the gas-phase DEA reaction MnCl(CO)4 + e⁻ → Mn(CO)4⁻ + Cl was studied in ωB97M-V//ωB97X-D3(BJ) (remark: not checked against measurements; far from the other functionals; the double hybrid and the other functionals disagree), where its thermodynamic threshold energy at 0 K equals 2.08 eV. Within ωB97M-V//ωB97X-D3(BJ), the gas-phase dissociative electron attachment e⁻ + SbMe2(SMe) → SbMe(SMe) + CH3⁻ (remark: not checked against measurements) is found to have a thermodynamic threshold energy at 0 K of 2.35 eV. Within B2GP-PLYP-D3(BJ)//ωB97X-D3(BJ), the gas-phase dissociative ionization e⁻ + Al(tBu)2 → Al(tBu) + tBu⁺ + 2 e⁻ (remark: not checked against measurements) is found to have a thermodynamic threshold energy at 0 K of 8.04 eV. Within PBE0-D3(BJ)//ωB97X-D3(BJ), the gas-phase ion-pair formation e⁻ + Ge(OMe) → Ge⁻ + OCH3⁺ (rearranged) + e⁻ (remark: not checked against measurements) is found to have a thermodynamic threshold energy at 0 K of 9.60 eV. SiH3O⁻ formation from AlH(OSiH3) by gas-phase DEA with loss of neutral AlH was studied in CCSD(T)//ωB97X-D3(BJ) (remark: not checked against measurements), where its thermodynamic threshold energy at 0 K equals 1.08 eV. Within ωB97M-V//ωB97X-D3(BJ), the gas-phase dissociative electron attachment e⁻ + ZnCl(OPh) → ZnCl + OPh⁻ (remark: not checked against measurements) is found to have a thermodynamic threshold energy at 0 K of 0.68 eV. the gas-phase dissociative ionization e⁻ + AuMe(CO) → Au(CO) + CH3⁺ + 2 e⁻ was studied in PBE0-D3(BJ)//ωB97X-D3(BJ) (remark: not checked against measurements), where its thermodynamic threshold energy at 0 K equals 13.39 eV. Within r2SCAN-D4//ωB97X-D3(BJ), the gas-phase ion-pair formation e⁻ + CH2ClCH2Cl → CH2ClCHCl⁺ + H⁻ + e⁻ (parent molecule: 1,2-dichloroethane) (remark: not checked against measurements) is found to have a thermodynamic threshold energy at 0 K of 11.40 eV. Within PBE0-D3(BJ)//ωB97X-D3(BJ), the gas-phase dissociative electron attachment e⁻ + TaCl4(acac) → TaCl3(acac)⁻ + Cl (acac: acetylacetonato) (remark: not checked against measurements) is found to have a thermodynamic threshold energy at 0 K of 2.05 eV. the gas-phase dissociative electron attachment e⁻ + SnF3Cl → SnF3 + Cl⁻ was studied in ωB97M-V//ωB97X-D3(BJ) (remark: not checked against measurements), where its thermodynamic threshold energy at 0 K equals -0.04 eV. Within B2GP-PLYP-D3(BJ)//ωB97X-D3(BJ), the gas-phase ion-pair formation e⁻ + InH2(NEt2) → InH(NEt2)⁺ + H⁻ + e⁻ (remark: not checked against measurements) is found to have a thermodynamic threshold energy at 0 K of 8.39 eV. dissociative ionization of gas-phase GeF2 by electron impact to give GeF⁺ + F + 2e⁻ was studied in r2SCAN-D4//ωB97X-D3(BJ) (remark: not checked against measurements), where its thermodynamic threshold energy at 0 K equals 13.28 eV.